Compound  Space group  System  Functional  Calculated bandgap [eV]
K2TaAlO6  P4/mmm  P4/mmm order with 67% unlike pairs  HSE06  0.0